DFT results

crystal  space group  case  method  remark  result
LiNbO3-type zinc metagermanate  R3c  biaxial ε∥ = -2%, (10-10) plane  rigid-ion Morse (force field)  -  volume 9.2 Å³ per atom
CuZnO2  P-4m2  -  DFT (LDA)  -  lowest optical phonon at the zone centre (negative if imaginary) 105.3 cm⁻¹
Sr4V2BiO9  Cm  -  DFT-r2SCAN  -  largest spin moment on one atom 1.240 μB
indium monotelluride (InTe)  -  2D sheet, +1% in-plane uniaxial strain perpendicular to the shortest lattice vector  HSE06@PBE  -  calculated smallest direct gap 1.891 eV
SnSi2O6  C222  biaxial ε∥ = +1.5%, (100) plane  PW91  -  electron effective mass 0.69 electron masses
Pb3CdS4  Pmmm  -  DFT-r2SCAN  -  volume 25.1 Å³ per atom
GeBi2Te4  -  2D sheet  DFT-PBEsol  doubtful  electron affinity 4.36 eV
RbCu4Te3  P4/mmm  -  DFT-r2SCAN  -  lattice constant a 4.193 Å; lattice constant c 10.92 Å; density 6.248 g/cm³; mean distance to the nearest neighbour 2.740 Å; shortest distance from Cu to its first shell of neighbours 2.583 Å; longest distance from Cu to its first shell of neighbours 2.965 Å
ScIn2AlN4  Pmmm  -  PBE0  -  calculated band gap 2.58 eV
Pb3ZrSn2O9  Pmm2  -  r2SCAN+rVV10  -  hole mass (harmonic mean over directions) 0.749 m_e
delafossite CuInO2  R-3m  -  PBE+D4  -  lowest optical phonon at the zone centre (negative if imaginary) 120.2 cm⁻¹
In3AlP4  R3m  under biaxial strain of +2% in the (0001) plane, other dimensions fixed  GFN1-xTB (tight binding)  -  energy relative to the unstrained cell 9.375 meV/atom; mean in-plane stress, positive in tension 2.853 GPa
Sr2ZrTiO6  I4/m  biaxial ε∥ = -3%, (110) plane  DFT-PBE  -  volume 12.6 Å³ per atom
Zn2SSe  P3m1  uniaxial [11-20] strain of +2%  Stillinger-Weber (force field)  -  volume 21.6 Å³ per atom
In2AsP  P-4m2  -  PET-OMAD-S (machine-learned potential)  -  volume 26.8 Å³ per atom
MgCdV2O7  Ima2  -  PBE+U  -  volume 11.5 Å³ per atom